Simulation summary

[a collision-limit estimate on ωB97M-V//PBE0-D3(BJ)] gas-phase reaction GaMe3(PMe3) → GaMe3 + PMe3 (remark: not checked against measurements): upper bound on log10(k∞/s⁻¹) at 200 °C = 10.4, upper bound on log10(k∞/s⁻¹) at 300 °C = 11.7, upper bound on log10(k∞/s⁻¹) at 400 °C = 12.6
[a collision-limit estimate on PBE0-D3(BJ)] gas-phase reaction GeCl3(StBu) → GeCl3 + StBu (remark: not checked against measurements): upper bound on log10(k∞/s⁻¹) at 200 °C = -12.8, upper bound on log10(k∞/s⁻¹) at 300 °C = -7.1, upper bound on log10(k∞/s⁻¹) at 400 °C = -3.1
[a collision-limit estimate on ωB97M-V//PBE0-D3(BJ)] gas-phase reaction SiCl3Br → SiCl3 + Br (remark: not checked against measurements): upper bound on log10(k∞/s⁻¹) at 200 °C = -24.7, upper bound on log10(k∞/s⁻¹) at 300 °C = -17.5, upper bound on log10(k∞/s⁻¹) at 400 °C = -12.4
[a collision-limit estimate on PBE0-D3(BJ)] gas-phase reaction ReO3(OiPr) → ReO3 + OiPr (remark: not checked against measurements): upper bound on log10(k∞/s⁻¹) at 200 °C = -25.4, upper bound on log10(k∞/s⁻¹) at 300 °C = -17.5, upper bound on log10(k∞/s⁻¹) at 400 °C = -12.0
[a collision-limit estimate on PBE0-D3(BJ)] gas-phase reaction W(NtBu)2Me2 → W(NtBu)2Me + Me (remark: not checked against measurements): upper bound on log10(k∞/s⁻¹) at 200 °C = -17.2, upper bound on log10(k∞/s⁻¹) at 300 °C = -10.9, upper bound on log10(k∞/s⁻¹) at 400 °C = -6.6
[a collision-limit estimate on CCSD(T)//PBE0-D3(BJ)] the gas-phase reaction Zr(MeCp)(OH)3 → Zr(MeCp)(OH)2 + OH (remark: not checked against measurements): upper bound on log10(k∞/s⁻¹) at 200 °C = -36.0, upper bound on log10(k∞/s⁻¹) at 300 °C = -26.6, upper bound on log10(k∞/s⁻¹) at 400 °C = -20.1
[a collision-limit estimate on r2SCAN-D4//PBE0-D3(BJ)] gas-phase reaction RhCp(CO)(CNMe) → RhCp(CNMe) + CO, CNMe: methyl isocyanide (remark: not checked against measurements; a ground state's spin is unsure): upper bound on log10(k∞/s⁻¹) at 200 °C = -10.2, upper bound on log10(k∞/s⁻¹) at 300 °C = -5.2, upper bound on log10(k∞/s⁻¹) at 400 °C = -1.7
[a collision-limit estimate on PBE0-D3(BJ)] gas-phase reaction HfCl4(SMe2) → HfCl4 + Me2S (remark: not checked against measurements): upper bound on log10(k∞/s⁻¹) at 200 °C = 9.4, upper bound on log10(k∞/s⁻¹) at 300 °C = 10.8, upper bound on log10(k∞/s⁻¹) at 400 °C = 11.9